First-principles data

We ran DFT-PBE on the (11-20) surface of rubidium platinum carbide (Rb<sub>2</sub>PtC<sub>2</sub>) (#164) (8.2 Å slab) and found that its surface energy γ is 0.3 J/m2. When a tetragonal zirconium dioxide(101) slab (8.8 Å slab) is calculated with r²SCAN+D3(BJ), the surface energy γ is 1.5 J/m2. Measurements on ZrO2 (tetragonal, P42/nmc) find a mean surface energy of 0.9 J/m² (powder, nanostructure, surface enthalpy, nanocrystalline, area from XRD crystallite size, oxide melt solution calorimetry). We ran DFT (LDA) on the (101) surface of tetragonal TlInSe2 (I4/mcm) (7.8 Å film) (remark: doubtful: it includes the strain energy of another functional's geometry) and found that its surface energy γ is 0.6 J/m2. When the (010) surface of RbO (Immm) (11.9 Å film) is calculated with MACE-MPA-0 (machine-learned potential), the surface energy γ is 0.3 J/m2. We ran optB88-vdW on the (001) surface of AuGa intermetallic (#62) (9.7 Å slab) (remark: doubtful: it includes the strain energy of another functional's geometry) and found that its surface energy γ is 1.1 J/m2. When the (11-20) surface of Hf4Al2CN (P-3m1) (6.4 Å film) is calculated with DFT-PBEsol, the surface energy γ is 2.3 J/m2. We ran DFT-PBEsol on a Zn<sub>5</sub>SSe<sub>3</sub>Te(010) slab (#44) (4.0 Å slab) and found that its surface energy γ is 0.3 J/m2. When the (010) surface of ruthenium tungsten oxide (RuWO<sub>5</sub>) (#38) (5.9 Å slab) is calculated with CHGNet 0.3.0 (machine-learned potential), the surface energy γ is 0.5 J/m2. We ran DFT-r2SCAN on the (110) surface of scandium indium nitride (ScInN<sub>2</sub>) (#123) (4.6 Å slab) (remark: doubtful: it includes the strain energy of another functional's geometry) and found that its surface energy γ is 1.1 J/m2. When the (100) surface of Pb5SSe4 (Immm) (6.5 Å film) is calculated with DFT-PBE, the surface energy γ is 0.5 J/m2. When the (001) surface of sodium zinc cadmium sulfide (Na<sub>4</sub>ZnCdS<sub>4</sub>) (#23) (21.8 Å slab) is calculated with DFT-PBEsol, the surface energy γ is 0.3 J/m2. When the (0001) surface of D019 Ti3Sn (P63/mmc) (9.4 Å film) is calculated with DFT-PBE (remark: doubtful: it includes the strain energy of another functional's geometry), the surface energy γ is 1.5 J/m2. We ran DFT-PBEsol on the (010) surface of thorutite (thorium titanate) (7.6 Å slab) and found that its surface energy γ is 0.9 J/m2. When a LiAsSe<sub>2</sub>(110) slab (#12) (21.6 Å slab) is calculated with DFT-PBEsol (remark: doubtful: the cells may differ in a second way, such as a distortion that only some of them made, so their differences needn't come from the stated change), the surface energy γ is 0.1 J/m2. When the (010) surface of lanthanum yttrium scandium oxide (LaYSc<sub>2</sub>O<sub>6</sub>) (#8) (3.4 Å slab) is calculated with DFT (LDA), the surface energy γ is 1.3 J/m2. When the (110) surface of Co<sub>2</sub>GaAl intermetallic (#123) (4.0 Å slab) is calculated with DFT-PBEsol, the surface energy γ is 2.2 J/m2. When a NaCl-type yttrium antimonide(001) slab (15.3 Å slab) is calculated with DFT-PBEsol, the surface energy γ is 0.6 J/m2. When the (10-10) surface of tantalum niobium nitride (TaNb<sub>2</sub>N<sub>3</sub>) (#155) (8.8 Å slab) is calculated with rev-vdW-DF2 (remark: doubtful: it includes the strain energy of another functional's geometry), the surface energy γ is 3.4 J/m2. We ran DFT-PBE on the (11-20) surface of HgZnS2 (P3m1) (3.9 Å film) (remark: doubtful: it includes the strain energy of another functional's geometry) and found that its surface energy γ is 0.1 J/m2. When the (010) surface of TiVSi4 (Amm2) (3.5 Å film) is calculated with DFT-PBEsol (remark: doubtful: it includes the strain energy of another functional's geometry), the surface energy γ is 2.3 J/m2. When a beta-tin silicon(001) slab (#141) (5.3 Å slab) is calculated with BLYP (remark: doubtful: it includes the strain energy of another functional's geometry), the surface energy γ is 0.3 J/m2. Measurements on Si (Fd-3m) find a surface energy of 1.24 J/m² (single crystal, solid-vapour). When the (10-10) surface of tungsten titanium nitride (WTiN<sub>2</sub>) (#164) (9.9 Å slab) is calculated with SevenNet-l3i5 (machine-learned potential), the surface energy γ is 1.0 J/m2. When the (100) surface of magnesium zinc sulfide (MgZn<sub>4</sub>S<sub>5</sub>) (#82) (8.6 Å slab) is calculated with DFT-PBE (remark: doubtful: it includes the strain energy of another functional's geometry), the surface energy γ is 0.9 J/m2. When the (101) surface of cupric oxide (CuO) (#131) (5.1 Å slab) is calculated with PBE+D3(BJ) (remark: doubtful: it includes the strain energy of another functional's geometry), the surface energy γ is 0.8 J/m2.